Relaxed structures from a DFT study of the recoil ejection of Mo from the surface of initially bare Mo(110), then modified (added N: 4.8 per nm²)

They can include metastable forms, forms that only their symmetry keeps from distorting, and reference structures, such as a clean host or a free molecule. Many lattices were held, and may come from another functional. Learned potentials proposed many of the starting structures, and made any amorphous part.

A slab (60 Mo and 4 N atoms), relaxed in r2SCAN with the first 24 atoms held:
64
Lattice="10.4275 0 0 -3.7918 8.0437 0 0 0 24" pbc="T T F"
Mo 1.422 0.67 2
Mo 6.636 0.67 2
Mo -0.948 2.011 2
Mo 4.266 2.011 2
Mo 1.896 3.352 2
Mo 7.11 3.352 2
Mo -0.474 4.692 2
Mo 4.74 4.692 2
Mo -2.844 6.033 2
Mo 2.37 6.033 2
Mo 0 7.373 2
Mo 5.214 7.373 2
Mo 0 0 4.223
Mo 5.214 0 4.223
Mo 2.844 1.341 4.223
Mo 8.058 1.341 4.223
Mo 0.474 2.681 4.223
Mo 5.688 2.681 4.223
Mo -1.896 4.022 4.223
Mo 3.318 4.022 4.223
Mo 0.948 5.363 4.223
Mo 6.162 5.363 4.223
Mo -1.422 6.703 4.223
Mo 3.792 6.703 4.223
Mo 1.422 0.671 6.448
Mo 4.262 2.016 6.448
Mo 1.897 3.347 6.424
Mo -0.48 4.693 6.445
Mo 4.748 4.684 6.448
Mo 2.376 6.038 6.447
Mo 7.575 6.035 6.448
Mo -0.004 7.379 6.417
Mo 6.633 0.682 6.45
Mo 9.482 1.995 6.451
Mo 7.11 3.35 6.463
Mo 5.216 7.376 6.464
Mo 2.85 1.323 8.601
Mo 8.54 3.997 8.636
Mo 0.942 5.376 8.588
Mo 3.798 6.679 8.637
Mo 0.023 0.004 8.688
Mo 5.218 0.005 8.678
Mo 0.486 2.692 8.695
Mo 5.669 2.661 8.692
Mo 3.31 4.017 8.707
Mo -1.419 6.705 8.688
Mo 8.078 1.347 8.766
Mo 6.152 5.358 8.762
Mo 1.892 3.363 10.745
Mo 6.759 0.475 10.824
Mo 1.471 0.69 10.82
Mo 4.229 1.983 10.815
Mo -0.375 4.788 10.783
Mo 7.652 5.826 10.815
Mo 2.214 6.023 10.79
Mo -0.018 7.403 10.802
Mo -1.012 2.276 11.043
Mo 6.862 3.28 10.996
Mo 4.566 4.91 11.049
Mo 5.43 7.514 10.99
N 8.527 3.994 11.831
N 3.814 6.687 11.825
N -0.118 0.753 11.986
N 5.178 3.258 11.986
